Computed values

ordered Mg0.25Cd0.75Te (space group No. 215), interstitial hydrogen atom by r2SCAN+rVV10 with HSE06 band edges -> zero-phonon transition energy for electron capture by the q = 0 defect 1.27 eV, relaxation energy for electron capture in charge state 0 0.99 eV, average phonon energy for electron capture in charge state 0 42 meV, classical CC-diagram barrier to nonradiative electron trapping by a defect of charge 0 0.02 eV